Calculated properties

Task: estimate the MS2 result for triclinic ordered CoIrSb₂Te₀.₅Se₁.₅ (P1) (remark: doubtful: it includes the strain energy of another functional's geometry).
Answer: mixing energy relative to Ir₄Sb₄TeSe₃ and Co₄Sb₄TeSe₃ in the R3 structure 3.929 meV/atom